DFT results

We ran r²SCAN on intermetallic ThIr2Zn2 (P4/mmm) and found that its density of states at the Fermi energy including spin-orbit interaction is 0.38 per eV per atom.

We ran r2SCAN+U on Ni3Co2Sb(PO4)6 (P1) and found that its density of states at the Fermi energy including spin-orbit interaction is 0.12 per eV per atom.

We ran r²SCAN on Sc4Sb3Se (Pmm2) and found that its density of states at the Fermi energy including spin-orbit interaction is 0.39 per eV per atom.

When the thallium chromium uranium sulfide Tl3CrU3S8 (R-3m) is calculated with r2SCAN+rVV10, the density of states at the Fermi energy including spin-orbit interaction is 0.38 per eV per atom.

When Y6CoSn2 (Imm2) is calculated with r²SCAN, the density of states at the Fermi energy including spin-orbit interaction is 0.39 per eV per atom.

We ran r²SCAN on intermetallic Sr3Pt5In6 (Pmmn) and found that its density of states at the Fermi energy including spin-orbit interaction is 0.48 per eV per atom.

We ran r²SCAN on intermetallic FeRuPt14 (Amm2) and found that its density of states at the Fermi energy including spin-orbit interaction is 1.23 per eV per atom and its SOC-corrected cohesive energy is 5.20 eV atom⁻¹.

We ran r²SCAN on LaNi2Sb2 (P4/nmm) and found that its density of states at the Fermi energy including spin-orbit interaction is 0.43 per eV per atom.